Computed values

Ca6PtAg (Amm2) by DFT-r2SCAN => formation energy from the elements -0.4 eV atom⁻¹